Simulation summary

[PBEsol ΔSCF on r²SCAN+rVV10 geometries] clean Mo(110) surface, surface Mo atom (bonded to 10 Mo, and to Mo of the adsorbate; level with the adsorbate-free surface's top heavy atom; one of 2 alike) beside reacted MoCl5 (split into ClMo (on Mo) and 4 × Cl (on Mo)), surface coverage 0.89 nm⁻² (remark: its lab check passed, but had no case like this; other products may be lower): Mo 3d5/2 core-level binding energy (CLBE, Fermi-level reference, aligned to one measured peak) = 227.50 eV, ΔBE(Mo 3d5/2) vs. the substrate peak = -0.39 eV